Calculated properties

Calculations on VFe3 [Fm-3m] with r2SCAN yield an interband ε2 (3 eV) of 24 and an interband ε2 (5 eV) of 6.9. Calculations on La2Ni4Ge3Si [P-4m2] with r2SCAN yield an interband ε2 (3 eV) of 11 and an interband ε2 (5 eV) of 9.0. With r2SCAN, we obtain for Ca1 Sn1 Sr1 Zn1 [F-43m] a bulk over shear modulus of 1.29, a longitudinal sound speed of 4.00 km/s, a transverse sound speed of 2.47 km/s, a mean sound speed of 2.73 km/s, a Debye temperature of 264 K and a minimum lattice thermal conductivity of 0.53 W/(m K). Calculations on Ni7 Si4 Y3 [C2/m] with r2SCAN yield a plasma frequency of 2.47 eV, a rms Fermi velocity of 2.56 ×10⁵ m/s, a resistivity times mean free path of 22.5 ×10⁻¹⁶ Ω m², a lowest plasma frequency of 2.00 eV, a highest plasma frequency of 2.98 eV and a resistivity times mean free path along best axis of 14.4 ×10⁻¹⁶ Ω m². With r2SCAN, we obtain for Au1 O4 Pt1 Rb2 [Amm2] an electron effective mass of 46.00 electron masses. Calculations on As2 K3 Pd3 [R-3m] with r2SCAN+rVV10 yield an electrons per atom (filled shells, As 4p) of 4.0 and a band centre from the Fermi level (filled shells, As 4p) of -2.16 eV. Calculations on Be4 Ni2 Si1 [P63mc] with r2SCAN yield an electrons outside the atoms per formula unit of 2.12. With r2SCAN, we obtain for Ir5 Ru1 [Cmmm] a bulk modulus of 374 GPa.